DFT results

Calculations on a Zn atom (bonded to 4 O; 3.99 Å from the defect) at an O vacancy (charge +2; the missing O was bonded to 1 Ga and 2 Zn; nearest metals Zn at 1.8 Å, Zn at 1.8 Å, Ga at 2.9 Å, Zn at 3.1 Å and Zn at 3.5 Å) in a-Ga-Zn-O (cation ratio Ga:Zn = 1:5) with r2SCAN meta-GGA (remark: not checked against measurements; a learned potential made the glass; without the cell's charged background, about 0.2 eV higher per unit of positive charge; with the core hole its sign may differ) yield an initial-state Zn 1s binding-energy shift (relative to its element's mean in the defect-free film) of -0.04 eV and an initial-state Zn 1s binding-energy shift (relative to the same atom without the defect) of 0.27 eV. With r2SCAN meta-GGA, we obtain for a Zn atom (with a share of the trapped electrons; neighbours O at 1.95, 2.04 and 2.11 Å; nearest metal In at 2.71 Å; 4.38 Å from the defect) at an O vacancy holding one H (charge -1; as H on metal; the missing O was bonded to 2 In and 1 Ga; nearest metals Ga at 2.0 Å, In at 2.4 Å, In at 2.4 Å, Zn at 3.1 Å and Ga at 3.1 Å) in amorphous In-Ga-Zn oxide (In:Ga:Zn = 2:1:3) (remark: not checked against measurements; a learned potential made the glass; it may ionize in a larger cell; metals trap two of the electrons, and in HSE06 such forms are almost never as stable as charge +1; includes a lasting rearrangement of the glass; without the cell's charged background, about 0.2 eV higher per unit of positive charge; with the core hole its sign may differ) an initial-state Zn 1s binding-energy shift (relative to its element's mean in the defect-free film) of 0.91 eV and an initial-state Zn 1s binding-energy shift (relative to the same atom without the defect) of 0.77 eV. Calculations on a Zn atom (bonded to 4 O; 3.56 Å from the defect) at an O vacancy with one H 2.9 Å away (charge -1; as H on metal; the missing O was bonded to 4 Zn; the metals nearest to the vacant site are Zn at 1.1 Å, Zn at 1.6 Å, Zn at 2.2 Å, Zn at 3.2 Å and Zn at 3.3 Å) in amorphous indium gallium zinc oxide with an atomic ratio of In:Ga:Zn = 1:1:4 with r2SCAN meta-GGA (remark: not checked against measurements; a learned potential made the glass; metals trap two of the electrons, and in HSE06 such forms are almost never as stable as charge +1; includes a lasting rearrangement of the glass; without the cell's charged background, about 0.2 eV higher per unit of positive charge; with the core hole its sign may differ) yield an initial-state Zn 1s binding-energy shift (relative to its element's mean in the defect-free film) of -0.38 eV and an initial-state Zn 1s binding-energy shift (relative to the same atom without the defect) of -0.04 eV. With r2SCAN meta-GGA, we obtain for a Zn atom (bonded to 4 O; 3.52 Å from the defect) at an O vacancy (charge 0; the missing O was bonded to 1 In and 2 Zn; nearest metals Zn at 1.4 Å, Zn at 1.7 Å, In at 1.9 Å, Zn at 3.4 Å and Zn at 3.5 Å) in amorphous In-Zn oxide (In:Zn = 1:1) (remark: not checked against measurements; a learned potential made the glass; with the core hole its sign may differ) an initial-state Zn 1s binding-energy shift (relative to its element's mean in the defect-free film) of -0.05 eV and an initial-state Zn 1s binding-energy shift (relative to the same atom without the defect) of -0.02 eV. Calculations on a Zn atom (bonded to 3 O and 1 H; to 4 O without the defect; 1.89 Å from the defect) at an O vacancy holding two H (charge +2; as one H on metal and a hydroxyl; the missing O was bonded to 4 Zn; nearest metals Zn at 1.7 Å, Zn at 2.0 Å, Zn at 2.2 Å, Zn at 2.6 Å and In at 3.1 Å) in a-In-Zn-O (cation ratio In:Zn = 1:5) with r2SCAN meta-GGA (remark: not checked against measurements; a learned potential made the glass; includes a lasting rearrangement of the glass; without the cell's charged background, about 0.2 eV higher per unit of positive charge; with the core hole its sign may differ) yield an initial-state Zn 1s binding-energy shift (relative to its element's mean in the defect-free film) of 0.76 eV and an initial-state Zn 1s binding-energy shift (relative to the same atom without the defect) of 0.72 eV. With r2SCAN meta-GGA, we obtain for a Zn atom (bonded to 4 O; 2.36 Å from the defect) at an O vacancy with one H 3.8 Å away (charge -1; as H on metal; the missing O was bonded to 3 Ga; the metals nearest to the vacant site are Ga at 1.4 Å, In at 2.1 Å, Zn at 2.4 Å, Ga at 3.3 Å and Ga at 3.4 Å) in amorphous indium gallium zinc oxide with an atomic ratio of In:Ga:Zn = 1:3:2 (remark: not checked against measurements; a learned potential made the glass; metals trap two of the electrons, and in HSE06 such forms are almost never as stable as charge +1; without the cell's charged background, about 0.2 eV higher per unit of positive charge; with the core hole its sign may differ) an initial-state Zn 1s binding-energy shift (relative to its element's mean in the defect-free film) of 0.12 eV and an initial-state Zn 1s binding-energy shift (relative to the same atom without the defect) of 0.07 eV.